DFT results

Compound & Symmetry & System & Theory & Remark & Result & lab value \\
\hline
Mg$_4$MoO$_3$N$_2$ & P6$_3$/mmc, hexagonal & - & r²SCAN & - & atomic volume 9.4 Å³/atom & - \\
K2HgSn & Cmcm & - & HSE & - & calculated electronic band gap 0.24 eV & - \\
Rb$_4$Pb$_2$Ti$_3$O$_7$ & P$\bar{1}$, triclinic & non-spin-polarized & r²SCAN+rVV10 & - & calculated electronic band gap 0.55 eV & - \\
Cs2TlPb2 & C2/c & - & GGA-PBE & - & total magnetic moment per atom 0.00 Bohr magnetons per atom & - \\
Mg$_2$C$_3$ & C2/m, monoclinic & - & r²SCAN & - & calculated smallest valence-to-conduction band separation at the same k-point 2.64 eV & - \\
Ti$_2$NbCu & P4/mmm, tetragonal & - & r²SCAN+rVV10 & - & heat of formation -0.01 eV atom⁻¹ & - \\
1T'''-MoS$_2$ & - & - & r²SCAN+D4 & - & total magnetic moment per atom 0.00 Bohr magnetons per atom & - \\
BaPr$_2$NiO$_5$ & Immm, orthorhombic & - & r²SCAN & 4f levels left out & calculated electronic band gap 1.97 eV & - \\
B$_3$C$_2$N$_3$ & R3m, rhombohedral & - & GGA-PBE & - & heat of formation -0.75 eV atom⁻¹ & - \\
KCoN & P4$_2$/mmc, tetragonal & - & r²SCAN & - & total magnetic moment per atom 0.00 Bohr magnetons per atom & - \\
La$_2$Au & P$\bar{6}$2m, hexagonal & - & r²SCAN & - & heat of formation -0.54 eV atom⁻¹ & - \\
TiSnO$_3$ & R3m, rhombohedral & - & HSE & - & calculated smallest valence-to-conduction band separation at the same k-point 2.77 eV & - \\
LiBO$_2$ & C222, orthorhombic & - & HSE & - & heat of formation -2.40 eV atom⁻¹ & LiBO2 (P21/c): formation enthalpy = -1032.2 kJ/mol, or -2.6745 eV/atom (298.15 K) \\
Mn2GeO4 & Cmcm & - & r²SCAN+U & - & heat of formation -1.98 eV atom⁻¹ & - \\
CaTa$_2$O$_6$ & Pmc2$_1$, orthorhombic & - & r²SCAN & - & density 7.11 g/cm^3; formation energy ΔE$_{cp}$ relative to the most competing phases 28 meV per atom; atomization energy per atom 7.16 eV atom⁻¹ & - \\
ZrTiBi & I4/mmm, tetragonal & - & GGA-PBE & - & bulk elastic modulus 104 GPa & - \\